DFT results

Compound; Space group; Method; Computed band gap E_g [eV]
lithium bismuth sulfide (Li5BiS4); P2/m; HSE06; 2.9
LaP3O9; C222_1; HSE06; 7.5
potassium tantalum sulfide (KTaS5); P2_1/c; r²SCANh; 2.4
calcium vanadium oxide (Ca3VO6); Cmc2_1; HSE06; 2.5